Task: estimate the ωB97X-D3(BJ) result for gaseous LuI3 (name: lutetium triiodide).
Answer: harmonic vibrational frequency of mode 1 of 6 (ascending order) 27 1/cm, harmonic vibrational frequency of mode 2 of 6 (ascending order) 39 1/cm, harmonic vibrational frequency of mode 3 of 6 (ascending order) 41 1/cm, harmonic vibrational frequency of mode 4 of 6 (ascending order) 161 1/cm, harmonic vibrational frequency of mode 5 of 6 (ascending order) 223 1/cm and harmonic vibrational frequency of mode 6 of 6 (ascending order) 223 1/cm

Q: What does r2SCAN with HSE06 band edges give for the point defect Ta<sub>Zr</sub> in ordered Hf<sub>0.5</sub>Zr<sub>0.5</sub>O<sub>2</sub> (space group P2<sub>1</sub>) (an ordered alloy, with the pure elements as reservoirs) (remark: not checked against measurements)?
A: The E<sub>form</sub> (E<sub>F</sub> at midgap) is 1.56 eV and the thermodynamically stable charge state at E<sub>F</sub> = E<sub>VBM</sub> + E<sub>g</sub>/2 is 1 e.

Q: What does r2SCAN+rVV10 give for Ti_5 adsorbed on pristine β-Mo<sub>2</sub>N(001) (unreacted with the surface) (remark: this method missed its lab check; rests on an intact structure that is metastable against reacting with the surface; the slab's magnetism may be an artefact)?
A: The energy of the heaped or upright form less the flat-lying form is 0.68 eV.

Q: What does r2SCAN with HSE06 band edges + a polaron self-interaction correction give for the point defect La<sub>Al</sub> in alpha-AlF<sub>3</sub> (space group R-3c) (remark: such peaks were too low in GaN)?
A: The emission maximum assuming radiative electron capture by a center of charge +1 is 5.65 eV.

Q: What does LAK on r2SCAN geometries give for an O atom (neighbours Zn at 1.91 Å (which has 4 O), In at 2.11 Å (5 O), In at 2.15 Å (3 O); 3.48 Å from the defect) at an O vacancy holding one H (charge -1; as H on metal; the missing O was bonded to 2 In and 1 Ga; nearest metals Zn at 1.7 Å, In at 2.0 Å, In at 2.5 Å, Zn at 3.0 Å and Ga at 3.5 Å) in a-InGaZnO<sub>4</sub> cooled at a rate of 270 × 10¹² K/s (remark: such values missed their lab check; a learned potential made the glass; it may ionize in a larger cell; metals trap two of the electrons, and in HSE06 such forms are almost never as stable as charge +1)?
A: The electric quadrupole coupling constant C_Q of the O-17 nucleus is 4.81 MHz and the EFG asymmetry parameter η is 0.44.

Q: What does r2SCAN on r2SCAN+rVV10 geometries give for a Cl atom (bonded to Al; one of 3 alike) of intact adsorbed AlCl3 on SiO<sub>2</sub> (amorphous, Si-CH<sub>3</sub> coverage 4.1 nm⁻²) (coverage 0.69 per nm²) (remark: one small patch, and a learned potential made the glass)?
A: The net Bader charge of the chlorine atom in the ground state is -0.81 e, the Bader charge of Cl with the core hole (hole charge included) is 0.03 e, the screening electrons gained by the adsorbate with the core hole (Bader count, which overstates charge transfer) is 0.07 and the spread of the Cl 2p3/2 initial-state shifts across like atoms (highest minus lowest) is 0.05 eV.

Task: estimate the transition-state theory on r2SCAN+rVV10 result for the reaction Ru(tmm)(CO)3 → C7H5O3Ru* + H* (by C-H scission, and then H2O leaves to the gas; Ru(tmm)(CO)3 = tricarbonyl(trimethylenemethane)ruthenium) at a full inhibitor layer of acetylacetone (enol) (bound by Hacac + OH* → C5H7O2* + H2O; 2.8 per nm²), less one molecule per cell, on wurtzite-type CoO(0001) surface with a bridging OH coverage of 5.7 nm⁻² (model of the native oxide of Co) (1.40 nm² cell, gas at 10 Pa) (remark: not checked against measurements; an unconfirmed saddle; other bonds change too; with estimated vibrations).
Answer: log10(net TOF / s⁻¹) at 150 °C, without competing reactions -5.8, log10(net TOF / s⁻¹) at 250 °C, without competing reactions -4.1 and log10(net TOF / s⁻¹) at 350 °C, without competing reactions -3.0

Task: estimate the r2SCAN result for the point defect Li<sub>Zr</sub> in baddeleyite (ZrO<sub>2</sub>) (net spin 1 μB at charge 0 and 0 μB at charge -1) (remark: the host also self-traps holes; from an extrapolated curve; such barriers missed their lab check, and real ones can be far lower).
Answer: classical hole-capture energy barrier from the crossing of the configuration-coordinate curves, initial charge -1 0.02 eV and non-radiative hole-capture barrier by Marcus theory, starting from charge state -1 0.04 eV

Q: What does transition-state theory on rev-vdW-DF2//r2SCAN+rVV10 give for the reaction [C5H7O2]* + HfCp2Me2 → Me* + [C5H7O2]Hf(C5H5)2Me* (HfCp2Me2 = bis(cyclopentadienyl)dimethylhafnium) at a full inhibitor layer of acetylacetone (enol) (bound by Hacac → C5H7O2* + ½ H2; 2.7 per nm²) on bare W(110) surface (1.48 nm² cell, gas at 10 Pa) (remark: not checked against measurements; an unconfirmed saddle; with estimated vibrations)?
A: The Arrhenius activation energy at 250 °C, relative to the adsorbed state is 2.14 eV, the log10 of the rate constant from the adsorbed state in s⁻¹ at 250 °C is -10.6, the log10 of the back-reaction rate constant in s⁻¹ at 250 °C is -2.9 and the log10 of the reaction probability per surface collision at 250 °C is -24.1.

Task: estimate the vdW-DF2 result for SiH3(NEt2) adsorbed on bare Mo(110) (coverage 0.89 per nm², intact) (remark: the same calculation in r2SCAN+rVV10 missed its lab check; at best metastable, as a reacted form is lower in r2SCAN+rVV10).
Answer: adsorption energy (negative if bound) -1.74 eV

Task: estimate the transition-state theory on HSE06-D3(BJ)//r2SCAN+rVV10 result for the reaction [C2H5O]* + Hf(OtBu)4 → OtBu* + [C2H5O]Hf(OtBu)3 (Hf(OtBu)4 = tetrakis(tert-butoxo)hafnium) at a full inhibitor layer of ethanol (bound by EtOH + OH* → C2H5O* + H2O; 5.9 per nm²) on amorphous HfO2 with 6.7 OH per nm² (1.19 nm² cell, gas at 10 Pa) (remark: not checked against measurements; crowded by its periodic images; from a constrained structure, not a true saddle; one patch of a glass that a learned potential made; the constraint may raise the top; with estimated vibrations).
Answer: Arrhenius activation energy at 250 °C, relative to the adsorbed state 3.11 eV and log10 of the rate constant from the adsorbed state in s⁻¹ at 250 °C -21.2

Q: What does PBEsol give for random vacancies on the Al sublattice of Ru<sub>2</sub>Al<sub>3</sub> (space group I4/mmm) (6.0 per 100 lattice sites, or 10% of the Al sites)?
A: The closest Ru···Ru contact is 2.36 angstrom, the smallest separation between any ruthenium atom and its nearest aluminum neighbour is 2.41 angstrom and the closest Al···Al contact is 2.58 angstrom.